Calculated properties

crystal  space group  case  functional  result
FeNi$_{6}$(100) surface  C2/m  12.4-Å-thick slab  EAM (force field)  surface energy 1.94 J/m²
ZrTi$_{2}$N$_{3}$  P2/m  -  DFT-PBEsol  formation energy -1.90 eV per atom
CoAl$_{6}$(010) surface  Immm  5.6-Å-thick slab  DFT (r2SCAN)  work function 4.44 eV
In$_{2}$SbAs  P$\bar{4}$m2  -  DFT-PBEsol  highest zone-centre vibration of the computed cell 198.1 cm⁻¹; energy of mixing from InAs and InSb in the F-43m structure 20.79 meV/atom